DFT (PBEsol) gives cubic TiMg7 (space group Fm-3m, cubic) a DOS within ~0.2 eV of E_F of 0.603 states/eV per atom, a spin polarisation near the Fermi level of -41.73 % and a highest spin magnetic moment among all atomic sites of 0.909 Bohr magnetons.
WC predicts that monoclinic Co2NiPt (space group C2/m, monoclinic) has a DOS within ~0.2 eV of E_F of 1.045 states/eV per atom, a mean Fermi speed of 3.000 10⁵ m/s, a spin polarisation near the Fermi level of -66.47 % and a highest spin magnetic moment among all atomic sites of 1.784 Bohr magnetons.
DFT (PBEsol) gives YZn (space group Fm-3m) a DOS within ~0.2 eV of E_F of 1.072 states/eV per atom, a mean Fermi speed of 3.444 10⁵ m/s and a relative energy E_rel vs. the CsCl-type polymorph of 310.0 meV/atom.
DFT (PBE) gives rhombohedral HfTiCN (space group R3m, rhombohedral) (-1% uniaxial strain along [11-20]) a DOS within ~0.2 eV of E_F of 0.309 states/eV per atom, a mean Fermi speed of 6.458 10⁵ m/s, a total energy per atom referenced to zero strain of 1.552 meV/atom and a uniaxial stress (tension positive) of -4.497 GPa.
DFT (PBE) gives orthorhombic Mo3TaC4 (space group Cmmm, orthorhombic) a DOS within ~0.2 eV of E_F of 0.552 states/eV per atom.
DFT (r2SCAN) predicts that hexagonal HfN (space group P63/mmc, hexagonal) (started as P63/mmc) has a DOS within ~0.2 eV of E_F of 0.236 states/eV per atom and a mean Fermi speed of 7.325 10⁵ m/s.
DFT (LDA) predicts that hexagonal MnS (space group P63/mmc, hexagonal) (remark: not the ground state; doubtful: it relaxed to a cell whose proportions differ from the given one's by over 8%) has a DOS within ~0.2 eV of E_F of 0.611 states/eV per atom, a mean Fermi speed of 3.408 10⁵ m/s, a spin polarisation near the Fermi level of -21.01 % and a highest spin magnetic moment among all atomic sites of 1.772 Bohr magnetons. Measurements on MnS (α, Fm-3m) find an ordered moment of 5 μB (for Mn, low temperature, neutron diffraction).
DFT (LDA) gives rhombohedral Co2PF (space group R-3m, rhombohedral) a DOS within ~0.2 eV of E_F of 0.691 states/eV per atom and a mean Fermi speed of 2.723 10⁵ m/s.
DFT (PBEsol) gives hexagonal WZrS4 (space group P-6m2, hexagonal) (+2% biaxial strain in the (0001) plane, other dimensions held) (remark: doubtful: the average over energy may be far from the value at the Fermi level itself, and can even change the other way) a DOS within ~0.2 eV of E_F of 0.198 states/eV per atom.
DFT (PBE) predicts that alpha-MoSi2 (space group I4/mmm, tetragonal) (+2% biaxial strain in the (110) plane) has a DOS within ~0.2 eV of E_F of 0.098 states/eV per atom, a total energy per atom referenced to zero strain of 16.45 meV/atom and a mean in-plane normal stress in the tension-positive convention of 9.396 GPa.
DFT (PBEsol) gives MoCrC2 (space group P63/mmc) (+0.5% biaxial strain in the (0001) plane) (remark: doubtful: the average over energy may be far from the value at the Fermi level itself, and can even change the other way) a DOS within ~0.2 eV of E_F of 0.316 states/eV per atom.
DFT (PBEsol) gives tetragonal Ru4N3 (space group I4/mmm, tetragonal) (on the lattice of Nb4N3) a DOS within ~0.2 eV of E_F of 1.349 states/eV per atom, a spin polarisation near the Fermi level of -8.35 % and a highest spin magnetic moment among all atomic sites of 0.288 Bohr magnetons.
DFT (PBE) gives bcc Na a DOS within ~0.2 eV of E_F of 0.464 states/eV per atom, a mean Fermi speed of 10.61 10⁵ m/s, an arithmetic mean of the Voigt and Reuss shear moduli of 2.70 GPa, a Hill-averaged Young's modulus of 7.26 GPa, a c11 of 8.67 GPa and a c12 of 7.31 GPa. Experiment gives Na (Im-3m) a shear modulus of 2.53 GPa, a Young's modulus of 6.8 GPa (bcc), a C11 of 7.39 GPa (cubic, single crystal, 299 K) and a C12 of 6.22 GPa (bcc, single crystal).
DFT (PBE) gives tetragonal Sn2AuAgNi4 (space group P4/mmm, tetragonal) (-0.75% biaxial strain in the (001) plane) a DOS within ~0.2 eV of E_F of 0.556 states/eV per atom, a total energy per atom referenced to zero strain of 0.226 meV/atom and a mean in-plane normal stress in the tension-positive convention of -0.311 GPa.
DFT (PBE) gives trigonal Ti2LuScO6 (space group P-3m1, trigonal) (at 5 GPa) a DOS within ~0.2 eV of E_F of 0.431 states/eV per atom, a spin polarisation near the Fermi level of 56.41 % and a highest spin magnetic moment among all atomic sites of 0.534 Bohr magnetons.
DFT (PBEsol) predicts that B2 RuAl (space group Pm-3m, cubic) has a DOS within ~0.2 eV of E_F of 0.778 states/eV per atom and a mean Fermi speed of 5.671 10⁵ m/s.
DFT (r2SCAN) gives tetragonal TiNbSr2O6 (space group P4/mmm, tetragonal) a DOS within ~0.2 eV of E_F of 0.198 states/eV per atom.
revTPSS predicts that tetragonal MoVO5 (space group I4mm, tetragonal) has a DOS within ~0.2 eV of E_F of 0.297 states/eV per atom.
DFT (PBE) predicts that NbNiAl2 (space group I-4m2) (+1.5% biaxial strain in the (001) plane) has a DOS within ~0.2 eV of E_F of 0.839 states/eV per atom, a total energy per atom referenced to zero strain of 4.011 meV/atom and a mean in-plane normal stress in the tension-positive convention of 2.851 GPa.
DFT (r2SCAN) predicts that cubic InBSF4 (space group F-43m, cubic) (remark: doubtful) has a DOS within ~0.2 eV of E_F of 0.051 states/eV per atom.
DFT (PBE) gives tetragonal Cu5Ni (space group P4/mmm, tetragonal) (-0.5% uniaxial strain along [100]) a DOS within ~0.2 eV of E_F of 0.478 states/eV per atom, a total energy per atom referenced to zero strain of 0.110 meV/atom and a uniaxial stress (tension positive) of -0.528 GPa.
TPSS predicts that trigonal Ga2NP (space group P-3m1, trigonal) (on the lattice of Al2NP) has a DOS within ~0.2 eV of E_F of 0.286 states/eV per atom and a mean Fermi speed of 10.30 10⁵ m/s.
revPBE predicts that hexagonal Ru2B3 (space group P63/mmc, hexagonal) has a DOS within ~0.2 eV of E_F of 0.198 states/eV per atom.
LAK gives monoclinic Ru2NiPt (space group C2/m, monoclinic) a DOS within ~0.2 eV of E_F of 1.316 states/eV per atom and a mean Fermi speed of 3.311 10⁵ m/s.